First-principles data

In8Pd6Li(0001) slab [R-3] by r²SCAN → E_surf 0.99 J m-2